DFT results

According to PBE, delafossite AuAlO2 (space group No. 166) (under 3 GPa pressure) (remark: doubtful) has a density of electronic states g(E) within roughly 0.2 eV on either side of the Fermi level of 0.049 states/eV per atom.